| formula | functional | remark | result | experiment |
|---|---|---|---|---|
| Ru(0001) on NaCl(110) (rock salt structure) | r2SCAN+rVV10 with HSE06 band edges | - | electron barrier 2.63 eV | - |
| Fm-3m Al(110) on I41/amd NbBO4(100) | r2SCAN+rVV10 with HSE06 band edges | this method failed a lab check: a barrier's change between two metals on one substrate | electron barrier 0.437 eV; hole barrier 3.87 eV | - |
| HfGe$_2$/Ge(111) contact | r2SCAN with HSE06 band edges | - | electron barrier 0.499 eV; hole barrier 0.154 eV | - |
| P$\bar{3}$m1 PdTe$_2$(0001)/Fm$\bar{3}$m Rb$_2$TeCl$_6$(111) Schottky contact | r2SCAN+rVV10 with HSE06 band edges | this method failed a lab check: a barrier's change between two metals on one substrate | electron barrier 1.21 eV; hole barrier 1.86 eV | - |
| Fm-3m Pb(111) on I41/amd YVO4(100) | r2SCAN+rVV10 with HSE06 band edges | this method failed a lab check: a barrier's change between two metals on one substrate | electron barrier 0.364 eV; hole barrier 4.09 eV | - |
| Pm$\bar{3}$m ScRh$_3$(110)/Pnma Nd$_2$S$_3$(101) Schottky contact, fit 2 | r2SCAN+rVV10 with HSE06 band edges | this method failed a lab check: a barrier's change between two metals on one substrate; 4f levels left out | electron barrier 0.0663 eV; hole barrier 1.36 eV | - |
| RuAl(110)/MoSi$_2$N$_4$ monolayer junction | r2SCAN+rVV10 with HSE06 band edges | this method failed a lab check: a barrier's change between two contacts, against spectra | electron barrier 0.624 eV; hole barrier 1.75 eV | - |
| Pb(001)/baddeleyite-structured ZrO$_2$($\bar{1}$11) | r2SCAN+rVV10 with HSE06 band edges | - | electron barrier 1.19 eV | - |
| Fm-3m Au(111) on Pnma YCuS2(001) | r2SCAN+rVV10 with HSE06 band edges | this method failed a lab check: a barrier's change between two metals on one substrate | electron barrier 0.997 eV; hole barrier 1.65 eV | - |
| Cu(001) on Ga2O3(100) (β-gallia structure) | r2SCAN+rVV10 with HSE06 band edges | - | electron barrier 0.478 eV | Cu on Ga2O3 (β): Schottky barrier for electrons = 0.98 eV (6e+16 carriers per cm³, n-type, plain Schottky diode, ideality factor 1.05, I-V) |
| Pnnm CuSe$_2$(010)/P4$_2$/mnm SnO$_2$(101) Schottky contact | r2SCAN+rVV10 with HSE06 band edges | this method failed a lab check: a barrier's change between two metals on one substrate | electron barrier 0.0748 eV; hole barrier 2.78 eV | - |
| TaN on CdZnTe2(001) | r2SCAN with HSE06 band edges | this method failed a lab check: a barrier's change between two contacts on one III–V crystal; this method failed a lab check: a barrier's change between two nitrides or other such compounds on Si or Ge | electron barrier 0.630 eV; hole barrier 0.847 eV | - |
| Al(111)/corundum-structured Al$_2$O$_3$(01$\bar{1}$2) | r2SCAN+rVV10 with HSE06 band edges | - | electron barrier 3.14 eV | Al on Al2O3: Schottky barrier for electrons = 1.42 eV (film, lower-barrier electrode of Al-Al2O3-Al tunnel structure, oxide 20-40 A, under bias, no image-force correction, internal photoemission) |
| I4/mmm In(101) on P4/nmm SmSF(001) | r2SCAN+rVV10 with HSE06 band edges | this method failed a lab check: a barrier's change between two metals on one substrate; 4f levels left out | electron barrier -0.211 eV; hole barrier 2.25 eV | - |
| monolayer WSSe (Se side down) on Ag(110) | r2SCAN+rVV10 with HSE06 band edges | this method failed a lab check: a barrier's change between two contacts, against spectra | electron barrier 0.612 eV; hole barrier 1.32 eV | - |
| Co(0001) on Ga2O3(01−12) (corundum structure) | r2SCAN+rVV10 with HSE06 band edges | - | electron barrier 1.43 eV | - |
| I4/mmm MoSi$_2$(001)/Pnma PrScO$_3$(001) Schottky contact | r2SCAN+rVV10 with HSE06 band edges | this method failed a lab check: a barrier's change between two metals on one substrate; 4f levels left out | electron barrier 1.96 eV; hole barrier 4.11 eV | - |
| P4$_2$/mnm RuO$_2$(110)/P6$_3$mc CdS(11$\bar{2}$0) Schottky contact | r2SCAN+rVV10 with HSE06 band edges | this method failed a lab check: a barrier's change between two metals on one substrate | electron barrier 0.687 eV; hole barrier 1.50 eV | RuO2 on CdS: Schottky barrier for electrons = 0.5 eV |
| Im$\bar{3}$m W(110)/Immm RbO(011) Schottky contact | r2SCAN+rVV10 with HSE06 band edges | this method failed a lab check: a barrier's change between two metals on one substrate | electron barrier 2.66 eV; hole barrier 0.835 eV | - |
| amorphous Ca0.8Hf0.2O1.2 on GaN | r2SCAN with hybrid band edges | a learned potential made the glass; this method failed a lab check: barrier for electrons | electron barrier 1.35 eV | - |
| Mo(110)/WS$_2$ monolayer junction | r2SCAN+rVV10 with HSE06 band edges | this method failed a lab check: a barrier's change between two contacts, against spectra | electron barrier 0.744 eV; hole barrier 1.32 eV | - |
| Fm$\bar{3}$m Rh(100)/Pnma CaZrO$_3$(100) Schottky contact | r2SCAN+rVV10 with HSE06 band edges | this method failed a lab check: a barrier's change between two metals on one substrate | electron barrier 2.22 eV; hole barrier 3.41 eV | - |
| CoAl(110) on ZrO2(210) (polar orthorhombic hafnia structure) | r2SCAN+rVV10 with HSE06 band edges | - | electron barrier 1.69 eV | - |
| Im$\bar{3}$m K(110)/P6$_3$/mmc WS$_2$(0001) Schottky contact | r2SCAN+rVV10 with HSE06 band edges | this method failed a lab check: a barrier's change between two metals on one substrate | electron barrier 0.430 eV; hole barrier 1.07 eV | - |
| P6$_3$/mmc Re(10$\bar{1}$0)/C2/m CuNbO$_3$(021) Schottky contact | r2SCAN+rVV10 with HSE06 band edges | this method failed a lab check: a barrier's change between two metals on one substrate | electron barrier 0.382 eV; hole barrier 1.86 eV | - |
| Fm$\bar{3}$m Ag(100)/F$\bar{4}$3m ZnTe(100) Schottky contact | r2SCAN+rVV10 with HSE06 band edges | this method failed a lab check: a barrier's change between two metals on one substrate | electron barrier 1.28 eV; hole barrier 0.755 eV | - |
| AlYO$_3$ on a 4H-SiC substrate | r2SCAN with hybrid band edges | a learned potential made the glass; this method failed a lab check: barrier for electrons | electron barrier 0.701 eV | - |
| P2$_1$2$_1$2 Pd$_7$Se$_4$(010)/P2$_1$/m ZrS$_3$(001) Schottky contact | r2SCAN+rVV10 with HSE06 band edges | this method failed a lab check: a barrier's change between two metals on one substrate | electron barrier 0.225 eV; hole barrier 1.74 eV | - |
| Im$\bar{3}$m Nb(110)/R3m RbIO$_3$(11$\bar{2}$0) Schottky contact | r2SCAN+rVV10 with HSE06 band edges | this method failed a lab check: a barrier's change between two metals on one substrate | electron barrier 1.49 eV; hole barrier 2.10 eV | - |
| monolayer antimonene on Ir(111) | r2SCAN+rVV10 with HSE06 band edges | this method failed a lab check: a barrier's change between two contacts, against spectra | electron barrier 0.982 eV; hole barrier 0.488 eV | - |
| Pmmn Cu$_3$Sn(100)/P4$_2$/mnm MgF$_2$(101) Schottky contact | r2SCAN+rVV10 with HSE06 band edges | this method failed a lab check: a barrier's change between two metals on one substrate | electron barrier 3.21 eV; hole barrier 6.42 eV | - |
| I4$_1$/amd Sn(100)/Pnma SrHfO$_3$(001) Schottky contact | r2SCAN+rVV10 with HSE06 band edges | this method failed a lab check: a barrier's change between two metals on one substrate | electron barrier 1.82 eV; hole barrier 3.92 eV | - |